We ran DFT-HSE06 on C on N's site next to a vacancy of B in BN (F-43m) (charge -1, spin 1/2, about Cs symmetry, nucleus: B with 4 N at 1.52 to 1.59 Å, 1.52 Å from the atom with the most spin, mean of 2 alike, the higher in isotropic coupling's size of 2 such) (remark: in a test radical the isotropic part was over 25% off the all-electron value) and found that its isotropic ¹¹B hyperfine coupling a is -12.9 MHz and its axial ¹¹B hyperfine coupling b (A∥ = a + 2b) is 1.95 MHz.